Relaxed structures from a DFT study of Cr on Si's site at the Si core of the 90° Shockley partial in SiC (F-43m)

They can include metastable forms and reference structures, such as a clean host or a free molecule. Learned potentials proposed many of the starting structures, and made any amorphous part.

The defect in the dipole's cell (C288CrSi287, net moment 2 μB), relaxed in r2SCAN:
576
Lattice="15.0888 -15.1411 0.0158 16.9147 15.1411 -0.0209 0 0 12.3218" pbc="T T T"
Si 17.459 -12.284 0.012
C 12.055 -10.415 0.011
Si 13.837 -9.778 0.01
C 8.443 -7.881 0.018
C 13.824 -7.883 0.007
Si 15.608 -7.254 0.006
C 15.645 -5.363 0.005
C 20.928 -5.38 0.006
Si 22.701 -4.786 0.022
Si 6.605 -4.693 0.013
Si 17.432 -4.734 0.003
C 22.754 -2.9 0.023
C 27.846 -2.917 0.007
C 6.536 -2.8 0.009
C 12.192 -2.823 0.001
C 17.538 -2.845 0
Si 2.879 -2.195 0.011
Si 14.031 -2.198 0.002
C 2.62 -0.307 0.03
C 14.285 -0.314 0.002
Si 0.813 0.322 0.003
Si 6.075 0.372 0.016
C 16.274 2.211 -0.003
C 27.268 2.158 0.005
Si 18.077 2.843 -0.006
Si 29.044 2.829 -0.006
Si 12.812 2.89 -0.005
C 18.152 4.734 0
C 23.549 4.683 0.029
C 12.861 4.758 0.003
Si 25.352 5.331 0.005
Si 14.625 5.374 0.001
Si 19.949 5.355 0.004
C 9.34 7.241 -0.003
C 14.635 7.253 0.005
C 19.967 7.254 0.002
Si 11.104 7.851 0.019
Si 16.4 7.887 -0.001
Si 21.757 7.889 0.007
C 11.082 9.714 0.047
C 16.364 9.774 -0.004
C 21.734 9.792 -0.003
Si 12.828 10.354 0.005
Si 18.129 10.409 -0.007
C 18.034 12.299 -0.015
Si 14.472 12.907 -0.017
Si 10.851 0.483 0.096
Si 23.544 2.756 0.065
Si 24.524 -2.324 0.17
C 25.057 -0.5 0.606
C 26.591 -0.494 1.316
Cr 8.699 0.466 1.257
C 13.053 -12.936 1.547
C 14.739 -10.406 1.549
C 20.031 -10.366 1.532
Si 16.506 -9.771 1.548
C 11.131 -7.887 1.548
C 16.492 -7.884 1.545
C 21.776 -7.881 1.538
Si 12.93 -7.254 1.548
Si 18.262 -7.25 1.544
Si 23.547 -7.293 1.55
C 12.966 -5.352 1.548
C 18.293 -5.368 1.543
C 7.551 -5.298 1.55
Si 20.067 -4.753 1.545
Si 9.367 -4.663 1.512
Si 14.772 -4.729 1.546
C 20.15 -2.868 1.539
C 14.878 -2.837 1.546
C 9.41 -2.729 1.462
Si 11.326 -2.152 1.526
Si 16.695 -2.204 1.538
C 22.171 -0.381 1.488
C 16.932 -0.318 1.524
Si 13.474 0.332 1.547
Si 18.759 0.311 1.497
Si 30.175 0.311 1.511
C 3.262 2.229 1.534
C 13.637 2.22 1.537
C 18.958 2.2 1.527
C 8.442 2.369 1.489
Si 15.419 2.849 1.538
Si 20.793 2.805 1.533
Si 4.984 2.906 1.517
Si 10.197 2.933 1.525
C 15.492 4.736 1.541
C 20.845 4.71 1.542
C 26.244 4.666 1.539
C 10.221 4.791 1.538
Si 6.697 5.403 1.509
Si 11.987 5.379 1.544
Si 17.273 5.368 1.54
C 17.29 7.259 1.54
C 22.667 7.252 1.55
Si 13.747 7.872 1.547
Si 19.071 7.891 1.54
C 13.715 9.749 1.548
C 19.043 9.788 1.536
Si 15.464 10.395 1.536
Si 20.823 10.432 1.536
C 15.373 12.281 1.524
Si 17.112 12.93 1.523
C 16.89 14.821 1.518
Si 14.815 -12.296 1.55
Si 11.132 -9.804 1.552
Si 7.545 -7.232 1.56
C 23.543 -5.445 1.558
Si 25.292 -4.838 1.625
C 3.83 -2.812 1.556
Si 21.925 -2.272 1.553
Si 26.966 -2.33 1.555
Si 5.619 -2.145 1.57
C 5.343 -0.256 1.606
C 11.707 -0.293 1.568
Si 3.484 0.344 1.561
Si 26.269 2.727 1.552
Si 22.653 5.329 1.567
C 11.989 7.242 1.556
C 25.264 -2.995 1.715
C 24.384 2.107 1.656
Si 23.92 0.232 1.869
C 9.127 -0.323 3.034
C 29.28 -0.336 3.011
Si 21.34 0.269 3.017
Si 27.403 0.264 2.963
Si 7.57 2.963 3.031
C 15.716 -12.926 3.089
Si 17.465 -12.286 3.092
C 12.051 -10.423 3.089
C 17.395 -10.402 3.087
Si 13.834 -9.783 3.088
Si 19.15 -9.759 3.082
C 8.442 -7.885 3.097
C 13.824 -7.887 3.086
C 19.132 -7.887 3.083
Si 15.608 -7.256 3.085
Si 20.895 -7.272 3.08
Si 10.237 -7.233 3.085
C 15.646 -5.366 3.083
C 20.904 -5.415 3.084
C 10.257 -5.305 3.075
Si 22.67 -4.845 3.091
Si 12.08 -4.703 3.087
Si 17.432 -4.735 3.082
Si 6.653 -4.641 3.097
C 22.676 -3.019 3.089
C 27.849 -2.903 3.102
C 12.161 -2.804 3.093
C 17.535 -2.847 3.078
C 6.649 -2.674 3.099
Si 2.87 -2.197 3.089
Si 14.02 -2.191 3.087
Si 19.325 -2.223 3.076
Si 8.603 -2.118 3.052
C 2.628 -0.306 3.085
C 14.28 -0.307 3.1
C 19.545 -0.335 3.054
Si 0.825 0.323 3.07
Si 10.859 0.35 3.096
Si 16.095 0.324 3.079
C 11.016 2.239 3.066
C 16.281 2.212 3.075
C 21.657 2.157 3.095
C 27.244 2.163 3.065
C 5.821 2.352 3.072
Si 18.083 2.841 3.071
Si 29.033 2.818 3.061
Si 12.787 2.855 3.077
C 12.846 4.736 3.084
C 18.157 4.735 3.077
C 23.545 4.681 3.129
C 7.575 4.814 3.052
Si 25.352 5.327 3.087
Si 9.343 5.399 3.073
Si 14.617 5.363 3.081
Si 19.955 5.358 3.082
C 14.629 7.245 3.085
C 9.339 7.253 3.082
C 19.977 7.264 3.08
Si 11.108 7.847 3.101
Si 16.396 7.883 3.08
Si 21.771 7.904 3.086
C 11.092 9.7 3.129
C 16.361 9.77 3.077
C 21.763 9.828 3.077
Si 12.828 10.358 3.094
Si 18.126 10.407 3.074
C 18.028 12.296 3.064
Si 14.466 12.916 3.056
Si 6.026 0.505 3.202
Si 23.532 2.757 3.185
Si 24.357 -2.348 3.267
C 23.844 -0.513 3.731
Si 8.117 0.507 4.294
C 22.304 -0.502 4.403
C 26.734 -0.381 4.548
C 13.039 -12.939 4.622
Si 14.809 -12.301 4.627
C 14.734 -10.41 4.629
C 20.028 -10.362 4.632
Si 11.15 -9.782 4.63
Si 16.503 -9.774 4.627
C 11.141 -7.875 4.624
C 16.488 -7.887 4.626
C 21.776 -7.874 4.624
Si 18.258 -7.254 4.622
Si 23.547 -7.282 4.637
Si 7.543 -7.235 4.639
Si 12.936 -7.249 4.625
C 12.972 -5.353 4.621
C 18.287 -5.375 4.623
C 23.545 -5.428 4.644
C 7.549 -5.306 4.636
Si 20.061 -4.765 4.622
Si 9.366 -4.674 4.633
Si 14.775 -4.729 4.622
C 20.136 -2.892 4.62
C 3.809 -2.831 4.625
C 9.405 -2.756 4.64
C 14.884 -2.84 4.62
Si 21.907 -2.328 4.61
Si 26.961 -2.273 4.632
Si 16.697 -2.204 4.618
Si 5.578 -2.147 4.631
C 16.934 -0.318 4.615
Si 3.424 0.337 4.643
Si 13.438 0.34 4.647
Si 18.739 0.315 4.599
Si 30.154 0.309 4.57
C 3.253 2.229 4.623
C 13.637 2.222 4.62
C 18.946 2.205 4.615
C 8.433 2.324 4.56
Si 15.422 2.847 4.616
Si 20.774 2.819 4.62
Si 26.339 2.806 4.637
Si 4.976 2.911 4.623
Si 10.193 2.905 4.6
C 15.493 4.735 4.62
C 20.838 4.72 4.627
C 26.279 4.71 4.622
C 10.214 4.769 4.609
Si 22.646 5.34 4.649
Si 6.695 5.408 4.6
Si 11.983 5.371 4.625
Si 17.274 5.365 4.619
C 11.987 7.236 4.638
C 17.289 7.256 4.62
C 22.664 7.257 4.631
Si 13.748 7.867 4.627
Si 19.07 7.886 4.62
C 13.717 9.742 4.627
C 19.038 9.78 4.614
Si 15.463 10.396 4.615
Si 20.816 10.421 4.615
C 15.371 12.286 4.602
Si 17.112 12.932 4.602
C 16.891 14.824 4.583
Si 25.301 -4.826 4.683
C 25.279 -2.974 4.739
Si 11.296 -2.153 4.652
C 5.176 -0.281 4.675
C 11.592 -0.268 4.695
C 24.557 2.141 4.741
Si 24.989 0.259 4.954
C 7.809 -0.287 5.991
Si 21.512 0.26 6.047
Si 8.319 -2.144 6.105
C 19.632 -0.337 6.1
C 29.362 -0.339 6.126
Si 27.568 0.263 6.081
C 21.689 2.158 6.137
C 5.871 2.258 6.148
Si 7.585 2.939 6.109
C 7.576 4.794 6.131
Si 9.343 5.389 6.148
C 18.032 12.299 6.146
Si 14.472 12.907 6.143
C 15.708 -12.927 6.17
Si 17.456 -12.284 6.172
C 12.055 -10.416 6.171
C 17.393 -10.397 6.168
Si 13.837 -9.779 6.17
Si 19.146 -9.74 6.163
C 8.443 -7.883 6.179
C 13.824 -7.884 6.167
C 19.136 -7.867 6.164
Si 15.608 -7.254 6.166
Si 20.905 -7.25 6.163
Si 10.243 -7.245 6.167
C 15.645 -5.363 6.165
C 20.927 -5.378 6.167
C 10.275 -5.336 6.156
Si 22.7 -4.785 6.183
Si 6.601 -4.697 6.174
Si 12.092 -4.717 6.163
Si 17.432 -4.733 6.163
C 22.753 -2.9 6.184
C 27.847 -2.917 6.168
C 6.523 -2.806 6.171
C 12.197 -2.826 6.16
C 17.538 -2.844 6.159
Si 2.876 -2.196 6.173
Si 14.035 -2.197 6.162
Si 19.336 -2.22 6.151
C 2.619 -0.308 6.19
C 14.299 -0.314 6.162
Si 0.812 0.322 6.163
Si 16.094 0.323 6.15
Si 6.043 0.363 6.185
C 16.278 2.212 6.157
C 27.268 2.157 6.166
C 11.072 2.348 6.153
Si 18.079 2.843 6.154
Si 23.543 2.756 6.226
Si 29.044 2.829 6.155
Si 12.824 2.899 6.159
C 18.153 4.734 6.161
C 23.549 4.682 6.19
C 12.867 4.765 6.165
Si 25.352 5.33 6.166
Si 14.629 5.378 6.162
Si 19.949 5.355 6.165
C 9.339 7.243 6.158
C 14.636 7.256 6.166
C 19.966 7.253 6.163
Si 11.104 7.852 6.18
Si 16.401 7.888 6.16
Si 21.756 7.887 6.168
C 11.082 9.715 6.208
C 16.364 9.775 6.157
C 21.731 9.789 6.158
Si 12.828 10.355 6.166
Si 18.128 10.409 6.154
Si 24.524 -2.324 6.331
Si 10.918 0.502 6.29
C 25.057 -0.5 6.767
Si 8.816 0.509 7.326
C 26.591 -0.494 7.477
C 9.413 -2.737 7.614
C 22.171 -0.381 7.649
C 8.448 2.321 7.629
C 13.053 -12.936 7.708
Si 14.814 -12.296 7.712
C 14.738 -10.406 7.71
C 20.028 -10.363 7.691
Si 11.132 -9.806 7.714
Si 16.506 -9.771 7.709
C 11.132 -7.89 7.709
C 16.491 -7.884 7.706
C 21.774 -7.878 7.699
Si 12.931 -7.255 7.709
Si 23.546 -7.292 7.711
Si 7.545 -7.232 7.721
Si 18.261 -7.249 7.705
C 12.969 -5.354 7.708
C 18.292 -5.367 7.704
C 23.542 -5.444 7.719
C 7.551 -5.299 7.71
Si 20.067 -4.751 7.706
Si 9.37 -4.665 7.672
Si 14.773 -4.73 7.706
C 20.149 -2.867 7.7
C 3.825 -2.814 7.718
C 14.881 -2.837 7.707
Si 21.924 -2.272 7.714
Si 26.966 -2.329 7.716
Si 11.341 -2.153 7.685
Si 16.697 -2.204 7.699
Si 5.609 -2.144 7.731
C 11.759 -0.3 7.741
C 16.937 -0.317 7.685
Si 3.476 0.344 7.725
Si 13.503 0.328 7.715
Si 18.761 0.312 7.658
Si 30.175 0.312 7.672
C 3.258 2.23 7.694
C 13.648 2.22 7.7
C 18.96 2.2 7.688
Si 26.269 2.727 7.713
Si 20.794 2.805 7.694
Si 4.978 2.908 7.678
Si 10.2 2.949 7.684
Si 15.425 2.85 7.7
C 15.495 4.737 7.702
C 20.846 4.71 7.704
C 26.244 4.665 7.701
C 10.219 4.797 7.698
Si 22.654 5.329 7.729
Si 6.694 5.407 7.67
Si 11.989 5.382 7.704
Si 17.274 5.368 7.701
C 11.989 7.244 7.717
C 17.291 7.259 7.702
C 22.668 7.252 7.711
Si 13.748 7.873 7.707
Si 19.071 7.891 7.701
C 13.715 9.75 7.709
C 19.041 9.787 7.697
Si 15.464 10.395 7.697
Si 20.821 10.43 7.697
C 15.372 12.281 7.685
Si 17.111 12.93 7.685
C 16.891 14.822 7.679
Si 25.292 -4.838 7.786
C 5.323 -0.257 7.774
C 24.383 2.107 7.817
C 25.264 -2.995 7.876
Si 23.92 0.232 8.03
C 9.105 -0.278 9.04
Si 27.403 0.264 9.124
C 17.395 -10.401 9.248
Si 13.835 -9.783 9.249
Si 19.148 -9.758 9.242
C 13.824 -7.888 9.248
C 19.131 -7.886 9.244
Si 15.608 -7.256 9.246
Si 20.895 -7.272 9.242
Si 10.238 -7.234 9.246
C 15.646 -5.366 9.245
C 20.903 -5.414 9.246
C 10.26 -5.307 9.232
Si 12.083 -4.706 9.246
Si 17.432 -4.734 9.244
C 22.676 -3.019 9.25
C 17.535 -2.847 9.24
Si 14.026 -2.192 9.249
Si 19.325 -2.222 9.238
Si 8.606 -2.104 9.185
C 19.546 -0.334 9.217
C 29.28 -0.336 9.172
Si 0.824 0.323 9.233
Si 10.873 0.346 9.242
Si 16.104 0.324 9.244
Si 21.34 0.269 9.179
C 11.015 2.238 9.217
C 16.284 2.212 9.238
C 27.244 2.163 9.226
C 5.818 2.357 9.227
Si 18.085 2.841 9.233
Si 29.033 2.818 9.222
Si 12.789 2.855 9.234
Si 7.573 2.954 9.173
C 12.846 4.735 9.243
C 18.158 4.735 9.239
C 7.577 4.807 9.202
Si 25.352 5.327 9.248
Si 9.341 5.402 9.233
Si 14.618 5.363 9.242
Si 19.956 5.358 9.243
C 14.629 7.245 9.245
C 9.338 7.254 9.243
C 19.977 7.265 9.241
Si 16.396 7.883 9.241
Si 21.772 7.906 9.246
C 16.361 9.77 9.238
C 21.764 9.83 9.237
Si 18.125 10.407 9.235
C 18.028 12.296 9.226
Si 14.466 12.916 9.217
C 15.715 -12.926 9.251
Si 17.464 -12.285 9.254
C 12.051 -10.423 9.251
C 8.443 -7.885 9.258
Si 22.67 -4.845 9.253
Si 6.655 -4.636 9.255
C 27.849 -2.903 9.263
C 12.169 -2.808 9.253
C 6.65 -2.667 9.254
Si 2.87 -2.197 9.252
C 2.626 -0.306 9.251
C 14.297 -0.308 9.268
C 21.658 2.157 9.257
Si 23.532 2.757 9.346
C 23.546 4.681 9.29
Si 11.107 7.847 9.262
C 11.091 9.7 9.29
Si 12.827 10.358 9.255
Si 24.357 -2.348 9.428
Si 6.013 0.507 9.364
C 23.844 -0.513 9.892
Si 8.12 0.515 10.378
C 22.304 -0.502 10.565
C 26.734 -0.381 10.709
Si 30.154 0.309 10.732
C 8.431 2.326 10.702
C 16.89 14.824 10.746
C 13.039 -12.939 10.784
Si 14.809 -12.301 10.789
C 14.735 -10.41 10.79
C 20.029 -10.361 10.791
Si 11.15 -9.782 10.791
Si 16.504 -9.774 10.789
C 11.141 -7.874 10.786
C 16.489 -7.887 10.787
C 21.778 -7.878 10.782
Si 18.259 -7.254 10.784
Si 23.547 -7.283 10.799
Si 7.545 -7.232 10.799
Si 12.936 -7.249 10.787
C 12.972 -5.352 10.783
C 18.287 -5.375 10.785
C 23.545 -5.428 10.805
C 7.552 -5.301 10.795
Si 20.061 -4.766 10.784
Si 25.301 -4.827 10.844
Si 9.369 -4.667 10.783
Si 14.775 -4.73 10.785
C 20.136 -2.892 10.781
C 3.815 -2.828 10.785
C 14.885 -2.841 10.784
C 9.414 -2.743 10.777
Si 21.907 -2.328 10.772
Si 26.96 -2.273 10.793
Si 11.302 -2.157 10.806
Si 16.697 -2.204 10.781
Si 5.587 -2.14 10.792
C 5.179 -0.276 10.842
C 11.581 -0.273 10.84
C 16.936 -0.318 10.781
Si 3.427 0.338 10.808
Si 13.434 0.338 10.803
Si 18.74 0.315 10.763
C 3.255 2.23 10.784
C 13.633 2.22 10.779
C 18.947 2.205 10.777
Si 15.42 2.846 10.776
Si 20.774 2.82 10.782
Si 26.339 2.807 10.799
Si 4.977 2.913 10.78
Si 10.187 2.903 10.752
C 15.491 4.734 10.781
C 20.839 4.72 10.788
C 26.279 4.711 10.783
C 10.213 4.768 10.767
Si 22.647 5.341 10.81
Si 6.698 5.403 10.755
Si 11.981 5.369 10.785
Si 17.273 5.365 10.779
C 11.987 7.235 10.798
C 17.289 7.256 10.781
C 22.665 7.259 10.792
Si 13.747 7.866 10.787
Si 19.07 7.887 10.781
C 13.717 9.741 10.788
C 19.039 9.781 10.775
Si 15.463 10.396 10.777
Si 20.818 10.424 10.775
C 15.371 12.286 10.763
Si 17.112 12.932 10.763
C 25.279 -2.974 10.9
C 24.557 2.142 10.902
Si 24.989 0.259 11.115
C 7.855 -0.308 12.04
Si 8.34 -2.141 12.247
Si 21.512 0.26 12.209
Si 27.568 0.263 12.243
C 15.71 -12.927 12.332
C 17.395 -10.397 12.33
Si 19.148 -9.742 12.324
C 19.137 -7.869 12.325
Si 20.907 -7.253 12.323
Si 10.241 -7.241 12.327
C 10.272 -5.328 12.315
Si 12.09 -4.715 12.324
Si 19.337 -2.22 12.313
C 19.633 -0.338 12.263
C 29.362 -0.34 12.287
Si 16.087 0.323 12.312
C 21.689 2.158 12.298
C 5.873 2.262 12.304
C 11.052 2.332 12.306
Si 7.588 2.931 12.264
C 7.578 4.792 12.288
Si 9.345 5.385 12.31
